Simulation summary

When the reaction [C4H9S]* + GaMe3 → Me* + [C4H9S]GaMe2 (GaMe3 = trimethylgallium) at a full inhibitor layer of butanethiol (bound by BuSH + OH* → C4H9S* + H2O; 3.3 per nm²) on OH-terminated amorphous HfO₂ (6.7 OH nm⁻²) (supercell area of 1.19 nm²) is calculated with optB88-vdW//r2SCAN+rVV10 (remark: not checked against measurements; one patch of a glass that a learned potential made), the reaction energy to the fully separated products, referenced to the separated reactants is 0.89 eV. We ran transition-state theory on ωB97M-V//r2SCAN+rVV10 on the reaction Mo(CO)6 → Mo(CO)5* + CO on OCH₃-covered SiO₂(101) in the α-cristobalite phase with an areal density of 4.9 OCH₃/nm² (1.63 nm² slab cell, gas phase at 10 Pa) (remark: r2SCAN+rVV10 missed its lab check on sticking probabilities; a lower, reacted state exists) and found that its activation energy for reaction out of the adsorbed state from the Arrhenius equation at 250 °C is 1.26 eV, its base-10 logarithm of the unimolecular rate constant from the adsorbed state in s⁻¹ at 250 °C is 0.7, its common logarithm of the rate coefficient for the reverse process (per second) at 250 °C is 8.9 and its log10 of the reactive sticking coefficient at 250 °C is -12.1. When the reaction Hf(MeCp)2Me2 → C14H19Hf* + H* (by C-H scission; Hf(MeCp)2Me2 = dimethylbis(methylcyclopentadienyl)hafnium) at a full inhibitor layer of acetylacetone (enol) (bound by Hacac → C5H7O2* + ½ H2; 2.7 per nm²), less one molecule per cell, on bare W(110) (1.48 nm² cell, gas at 10 Pa) is calculated with transition-state theory on optB88-vdW//r2SCAN+rVV10 (remark: not checked against measurements; with estimated vibrations), the activation energy for reaction out of the adsorbed state from the Arrhenius equation at 250 °C is 0.79 eV, the base-10 logarithm of the unimolecular rate constant from the adsorbed state in s⁻¹ at 250 °C is 5.5, the common logarithm of the rate coefficient for the reverse process (per second) at 250 °C is 2.9 and the log10 of the reactive sticking coefficient at 250 °C is -0.3. We ran transition-state theory on optB88-vdW//r2SCAN+rVV10 on the reaction Ru(tmm)(CO)3 → C7H5O3Ru* + H* (by C-H scission; Ru(tmm)(CO)3 = tricarbonyl(trimethylenemethane)ruthenium) at a full inhibitor layer of (dimethylamino)dimethyl(octyl)silane (bound by SiMe2(nOct)(NMe2) → SiC12H28N* + ½ H2; 1.9 per nm²) on pristine Ru(0001) (1.57 nm² slab cell, gas phase at 10 Pa) (remark: not checked against measurements; an unconfirmed saddle; assumes that the H is carried off; no path to this product was searched; with estimated vibrations) and found that its log10(net TOF / s⁻¹) at 150 °C, without competing reactions is 0.7, its log10(net TOF / s⁻¹) at 250 °C, without competing reactions is 0.4 and its log10(net TOF / s⁻¹) at 350 °C, without competing reactions is 0.2. We ran r2SCAN+rVV10 on the reaction Ru(cymene)(chd) → C16H21Ru* + H* (by C-H scission; Ru(cymene)(chd) = (1,3-cyclohexadiene)(p-cymene)ruthenium) on H/O/TiN(111) with a full O layer on the next-layer N sites and an H:O ratio of 1:3, H sitting on O (supercell area of 0.93 nm²) and found that its product-state length of the newly formed H–O bond is 0.96 Å and its product-state length of the newly formed C–O bond is 1.38 Å. When the reaction Ru(tmm)(CO)3 → Ru(tmm)(CO)2* + CO* (Ru(tmm)(CO)3 = tricarbonyl(trimethylenemethane)ruthenium) at a full inhibitor layer of diethyl sulfide (bound by Et2S → C4H9S* + ½ H2; 2.7 per nm²), less one molecule per cell, on pristine Cu(111) (supercell area of 1.48 nm²) is calculated with r2SCAN+rVV10 (remark: not checked against measurements; the inhibitors move aside, over an unknown barrier), the ΔETS, inhibited minus uninhibited surface, each at its best site is 0.07 eV.